r2SCAN+rVV10 predicts that WCl6 adsorbed on the hydroxylated monoclinic ZrO2 (-111) surface (4.5 bridging OH/nm²) (coverage 0.75 per nm², reacted: split into WCl5 (on O and Zr) and Cl (on Zr), 1 W-Cl bond opened) (remark: not checked against measurements; other products may be lower) has a ΔE_ads, reactive, from the gas phase (exothermic < 0) of -3.50 eV.
rev-vdW-DF2//r2SCAN+rVV10 predicts that AsH3 adsorbed on bare Ge(100), with buckled dimers (p(2×2)) (coverage 0.78 per nm², reacted: split into AsH2 (on Ge) and H (on Ge), 1 As-H bond opened) (remark: the same calculation in r2SCAN+rVV10 missed its lab check; other products may be lower) has a ΔE_ads, reactive, from the gas phase (exothermic < 0) of -1.22 eV.